Simulation summary

With r²SCAN, we obtain for Sc2Mg2Ru [I4/mmm] (remark: metallic, and in good metals electrons carry most of the heat) a bulk-to-shear modulus ratio of 1.70, a longitudinal sound velocity of 5.48 km/s, a transverse sound velocity of 3.15 km/s, an average acoustic velocity of 3.50 km/s, a Θ$_{D}$ of 379 K and a minimum phonon thermal conductivity of 0.87 W m-1 K-1.
With r²SCAN+rVV10, we obtain for TaNbSe4 [P-6m2] a calculated smallest direct band-gap energy E$_{g}$,dir of 0.18 eV and a calculated band gap in the presence of spin-orbit coupling of 0.00 eV.
Calculations on PdPtTe$_{4}$ [No. 10] with r²SCAN+rVV10 yield a bare Drude plasma energy of 4.43 eV, a lowest principal unscreened plasma frequency of 4.12 eV, a first (lowest) plasmon energy of 18.68 eV, a −ε′/ε″ (633 nm) of 0.56, a percentage of solar radiation absorbed by an opaque slab of 31 % and a luminous transmittance of a 10 nm thick film of 18 %.
Calculations on ZrFe$_{2}$P$_{2}$ [No. 139] with r²SCAN yield a real part of the dielectric function at 633 nm of 3.4 and an absorptive part ε$_{2}$ of the complex permittivity for 633 nm light of 15.
With r²SCAN, we obtain for Ti$_{10}$PtSb$_{5}$ [No. 97] an interband contribution to ε$_{2}$ at 3 eV of 14 and an interband contribution to ε$_{2}$ at 5 eV of 11.
Calculations on C$_{6}$H$_{6}$F$_{4}$N$_{2}$O$_{3}$ [No. 4] with HSE yield a calculated smallest direct band-gap energy E$_{g}$,dir of 4.36 eV and a calculated band gap in the presence of spin-orbit coupling of 4.36 eV.
Calculations on YSc$_{2}$Fe$_{9}$ [No. 166] with r²SCAN yield a formation enthalpy of -0.08 eV atom⁻¹.
Calculations on Ti2Ni-type Hf$_{2}$Rh with r²SCAN yield a compression modulus of 153 GPa.
Calculations on Ca$_{2}$Zn$_{3}$Al$_{5}$ [No. 115] with r²SCAN yield a Ca-site V$_{zz}$ of 1.30 ×10²¹ V/m², a calcium electric field gradient (EFG) asymmetry parameter of 0.12, an abs(C$_{Q}$) for Ca of 1.29 MHz and a frequency of the uppermost Ca NQR line of 0.275 MHz.
Calculations on Na$_{3}$CoSc$_{3}$O$_{8}$ [No. 166] with r²SCAN+U yield a magnetization M of 0.00 μB/atom.
Calculations on Ba$_{2}$NH (barium hydride nitride) [No. 166] with r²SCAN yield a formation enthalpy of -0.67 eV atom⁻¹.
Calculations on La3Fe2Ge2N3 [I4/mmm] with r²SCAN yield a magnetization M of 0.44 μB/atom.